Computed values

| Crystal | Space group | Case | Functional | Remark | Result | observed |
|---|---|---|---|---|---|---|
| Al6NbHf(010) slab | C2/m | 9.7 Å film | r2SCAN | - | workfunction 4.3 eV | - |
| ordered Sn0.5Ge0.5Se | Pmn2_1 | neutral missing tin atom, 32-atom cell | r2SCAN+rVV10 | - | calculated largest gap near EF 0.415 eV; calculated energy of the lowest unoccupied state relative to the highest occupied state 0.075 eV | - |
| Ti2ZrHfN4 | Cmmm | tungsten substituting for hafnium, 1 in 4 | PBE | - | cell parameter a 6.259 Å; cell length b 8.813 Å; unit-cell parameter c 3.125 Å; mean dopant–neighbour distance over the 6 closest atoms 2.182 Å; relative variation of the volume per atom -1.085 % | - |
| hexagonal gallium(III) nitride(10-10) slab | - | 5.6 Å film | GLLB-SC | - | calculated bandgap 3.5 eV | bulk GaN (2H, P63mc): band gap 3.4 eV |
| ordered CuSe0.5Te0.5 | Pmm2 | neutral missing selenium atom, 32-atom cell | PBE+D3(BJ) | - | average DOS within approximately ±0.4 eV of the Fermi level 0.448 states/eV per atom | - |
| TiNbS4 | Pmn2_1 | - | PBE | - | cell volume per atom 20 Å³ per atom | - |
| Mo2Ta(001) slab | Cmcm | 9.0 Å film | WC | - | workfunction 4.3 eV | - |
| sodium carbide(110) slab | I4_1/acd | 4.8 Å film | PBEsol | - | E_surf 0.4 J m-2 | - |
| TaW | Cmmm | - | PBEsol | doubtful: it includes the strain energy of another functional's geometry | enthalpy of formation -0.1 eV/atom | - |
| TiW3Si2C6 | P31m | - | r2SCAN | - | density ρ 8.330 g cm⁻³; ⟨dNN⟩ 1.949 Å; cell parameter a 5.548 Å; unit-cell parameter c 5.441 Å; average distance from Si to its 4 nearest neighbors 1.876 Å; average distance from Ti to its 4 nearest neighbors 2.093 Å | - |
| MoW2Si6(001) slab | C222 | 13.2 Å film | PET-OMat-S (machine-learned potential) | - | E_surf 1.6 J m-2 | - |
| TaZrC2(110) slab | P4/mmm | 9.2 Å film | PW91 | - | calculated bandgap 0.0 eV | - |